First-principles data

rev-vdW-DF2 predicts that NH on Ru(0001) with one hcp-hollow O per four surface Ru atoms in a (2×2) arrangement (molecular adsorbate, areal density 0.99 nm⁻²) has a minimum N-Ru distance between adsorbate N and surface Ru of 2.00 Å.
rev-vdW-DF2 gives MeNH2 adsorbed on bare RuAl(110) (molecular adsorbate, areal density 1.00 nm⁻²) a minimum N-Ru distance between adsorbate N and surface Ru of 2.23 Å.
rev-vdW-DF2 gives SiMe3(NMe2) adsorbed on bare RuO2(110) (molecular adsorbate, areal density 0.85 nm⁻²) (remark: at best metastable, as a reacted form is lower in r2SCAN+rVV10) a minimum N-Ru distance between adsorbate N and surface Ru of 2.42 Å.
rev-vdW-DF2 gives CH3NH2* on mixed Ru/Si-terminated RuSi(110) (CsCl structure) a nearest surface Ru distance from adsorbate N of 2.24 Å, an adsorbate C–H bond length of 1.10 Å, an adsorbate C–N bond length of 1.48 Å and a longest N-H bond length in the adsorbate of 1.03 Å.